DFT results

formula & method & remark & hop frequency per pathway along the bottom of the step at 25 °C [s⁻¹] & hop frequency per pathway along the bottom of the step at 100 °C [s⁻¹] & hop frequency per pathway along the bottom of the step at 250 °C [s⁻¹] & hop frequency per pathway along the bottom of the step at 400 °C [s⁻¹] \\
\hline
single Mg adatom at a type-A step edge (square microfacet) of Pt(111) & transition-state theory on r²SCAN+rVV10 with PBEsol's prefactor & this method missed its lab check on barriers; the slab's magnetism may be an artefact & 260000 & 7.8e+06 & 3.8e+08 & 3.3e+09 \\
single Mg adatom at a type-A step edge (square microfacet) of Ir(111) & transition-state theory on r²SCAN+rVV10 & this method missed its lab check on barriers & 220000 & 6.8e+06 & 3.4e+08 & 3e+09 \\